Computed values

Compound & Symmetry & Case & Method & Result \\
\hline
4H-SiC & P63mc & Mg on Si's site next to O on C's site, 4H polytype, charge +1, spin 1/2, on the hexagonal site of C and the quasi-cubic site of Si, about C1 symmetry, nucleus: C with 4 Si at 1.88 to 1.90 Å, 2.89 Å from the atom with the most spin, the lower in isotropic coupling's size of 2 such & HSE06 & isotropic ¹³C hyperfine coupling constant 13.8 MHz; ¹³C anisotropic hyperfine parameter b (A∥ = a + 2b) 6.64 MHz; spin-up minus spin-down electron count in the atom's Voronoi cell 0.060 electrons; s-projected spin magnetization within the atom's PAW sphere 0.003 electrons; integrated p spin density inside the atomic PAW sphere 0.035 electrons \\
C & Fd-3m & Hf on C's site, charge -1, spin 1/2, about D2d symmetry, nucleus: C with 4 C at 1.51 to 1.54 Å, 5.07 Å from the atom with the most spin, mean of 8 alike & DD-PBE0 on HSE06 geometries & isotropic ¹³C hyperfine coupling constant 5.76 MHz; ¹³C anisotropic hyperfine parameter b (A∥ = a + 2b) -0.05 MHz; spin-up minus spin-down electron count in the atom's Voronoi cell 0.002 electrons \\